First-principles data

At the PET-OMat-S (machine-learned potential) level, trigonal SbGaP2 (No. 156) (remark: doubtful: it includes the strain energy of another functional's geometry) shows a formation energy of 0.0 eV/atom. At the MACE-MPA-0 (machine-learned potential) level, rhombohedral CuZnSTe (No. 160) shows a formation energy of -0.4 eV/atom. At the SevenNet-l3i5 (machine-learned potential) level, orthorhombic RuCoPtSi6 (No. 44) shows a formation energy of -0.5 eV/atom. At the WC level, tetragonal RuNiCo2 (No. 123) (remark: doubtful: it includes the strain energy of another functional's geometry) shows a formation energy of 0.1 eV/atom. According to PET-OMat-S (machine-learned potential), trigonal PtNiCu3 (No. 156) has a formation energy of 0.1 eV/atom. According to optB88-vdW, monoclinic ScGa2BN4 (No. 6) (remark: doubtful: it includes the strain energy of another functional's geometry) has a formation energy of -1.0 eV/atom. At the MACE-MPA-0 (machine-learned potential) level, rhombohedral HgZnSeTe (No. 160) shows a formation energy of -0.4 eV/atom. At the AM05 level, rhombohedral Hf4ZrN5 (No. 166) shows a formation energy of -2.0 eV/atom. At the r²SCAN level, rhombohedral Co4NiSi10 (No. 166) shows a formation energy of -0.4 eV/atom. At the SevenNet-l3i5 (machine-learned potential) level, rhombohedral NbBiCl (No. 160) (remark: doubtful: it includes the strain energy of another functional's geometry) shows a formation energy of -0.5 eV/atom. At the PET-OMAD-S (machine-learned potential) level, Na2AuInP2 (P-4m2) shows a formation energy of -0.2 eV/atom. At the PBE level, NiSb3 (Im-3) shows a formation energy of -0.1 eV/atom.